We ran r2SCAN meta-GGA on Y5InGa2 (space group I4/mcm) and found that its states at the Fermi level is 0.59 per eV per atom.